Calculated properties

We ran RPBE on a (2 0 1) slab of Ga5CuTi2 (space group P4/mmm, no. 123) and found that its ΔE_H (RPBE) is -0.26 eV.

We ran r²SCAN on HfMgAs2 (space group R-3m, no. 166) and found that its cell volume per atom is 20.4 Å³/atom.

When Na2H3IO6 (space group R3, no. 146) is calculated with HSE06, the computed smallest valence-to-conduction band separation at the same k-point is 5.09 eV.

We ran G0W0 from r²SCAN on AgInS2O8 (space group C2/m, no. 12) (start: r²SCAN) and found that its smallest vertical quasi-particle gap at the G₀W₀ level with an r²SCAN reference is 6.17 eV and its Eg,dir − Eg (G0W0 on r2SCAN) is 0.33 eV.